Simulation summary

H⁻ production by DEA to gas-phase NH₂Cl with NHCl as the neutral fragment
functional: B2GP-PLYP-D3(BJ)//ωB97X-D3(BJ)
remark: not checked against measurements
thermodynamic threshold (T = 0 K): 3.29 eV

F⁻ production by DEA to gas-phase PF₂Cl with PFCl as the neutral fragment
functional: ωB97M-V//ωB97X-D3(BJ)
remark: not checked against measurements
thermodynamic threshold (T = 0 K): 2.02 eV

gas-phase dissociative electron attachment e⁻ + Zr(vinyl)Cl3 → Zr(vinyl)Cl2⁻ (rearranged) + Cl
functional: PBE0-D3(BJ)//ωB97X-D3(BJ)
remark: not checked against measurements
thermodynamic threshold (T = 0 K): 2.70 eV

gas-phase dissociative ionization e⁻ + V(vinyl)Cl3 → V(vinyl)Cl2 + Cl⁺ + 2 e⁻
functional: B2GP-PLYP-D3(BJ)//ωB97X-D3(BJ)
remark: not checked against measurements
thermodynamic threshold (T = 0 K): 16.33 eV

the gas-phase dissociative ionization e⁻ + MoCp2H2 → MoCp2H + H⁺ + 2 e⁻
functional: r2SCAN-D4//ωB97X-D3(BJ)
remark: not checked against measurements
thermodynamic threshold (T = 0 K): 16.38 eV

gas-phase dissociative ionization e⁻ + InMe2(GeH3) → InMe2⁺ + GeH3 + 2 e⁻
functional: B2GP-PLYP-D3(BJ)//ωB97X-D3(BJ)
remark: not checked against measurements
thermodynamic threshold (T = 0 K): 8.46 eV

the gas-phase dissociative ionization e⁻ + Ir(O)H2 → IrH2 + O⁺ + 2 e⁻
functional: B2GP-PLYP-D3(BJ)//ωB97X-D3(BJ)
remark: not checked against measurements
thermodynamic threshold (T = 0 K): 18.34 eV

gas-phase dissociative ionization e⁻ + CH2Ph → Ph⁺ + CH2 + 2 e⁻, parent molecule: benzyl radical
functional: PBE0-D3(BJ)//ωB97X-D3(BJ)
remark: not checked against measurements
thermodynamic threshold (T = 0 K): 13.51 eV